Calculated properties

Q: What does r2SCAN, with polar phonons by Feynman's polaron give for NaMgP (space group P4/nmm, No. 129)?
A: The mass of the holes' large polaron is 1.220 mₑ.